CaHe2TiF6 (Fm-3m) (on the lattice of CaHe2ZrF6) was studied in r2SCAN (remark: without LO-TO splitting), where its highest zone-center phonon frequency equals 588 cm-1.